DFT results

trigonal InCrTe2 (indium chromium telluride) in No. 164
functional: r2SCAN+rVV10
In 5s PDOS per atom integrated over occupied states: 1.8
centroid of the occupied In 5s PDOS (EF = 0): -4.03 eV
In 5p PDOS per atom integrated over occupied states: 1.2
Cr 3d PDOS per atom integrated over occupied states: 4.8
centroid of the occupied Cr 3d PDOS (EF = 0): -2.46 eV
Te 5s PDOS per atom integrated over occupied states: 1.8

monoclinic Ca2PbHgCl8 (calcium lead mercury chloride) in No. 10
functional: r2SCAN+rVV10
barycentre of the filled part of the Cl 3p band referenced to the valence band edge Ev: -1.79 eV